- fluorite CaF2, at 20 gigapascals: GLLB-SC mean electron mass 0.62 m_e
- Ruddlesden-Popper Sr2TiO4, -2% biaxial strain parallel to (001): DFT-PBEsol lattice constant a 3.798 Å, lattice constant c 12.69 Å, density 5.206 g/cm³, mean distance to the nearest neighbour 2.096 Å, shortest distance from Ti to its first shell of neighbours 1.899 Å, longest distance from Ti to its first shell of neighbours 2.010 Å; vs experiment: unstrained Sr2TiO4 (I4/mmm): density 4.7 g/cm³; unstrained Sr2TiO4 (K2MgF4 type, I4/mmm): a = 3.884, c = 12.6 Å
- Ti3Ni2 [P-3m1, no. 164]: DFT-PBEsol lowest optical phonon at the zone centre (negative if imaginary) 151.0 cm⁻¹
- chalcopyrite CuTlTe2: DFT-PBEsol density of states within about 0.2 eV of the Fermi level 0.122 states/eV per atom, shear modulus (Hill average) 16.99 GPa, Young's modulus (Hill average) 45.35 GPa, elastic constant C11 59.41 GPa, elastic constant C12 39.46 GPa, elastic constant C13 38.47 GPa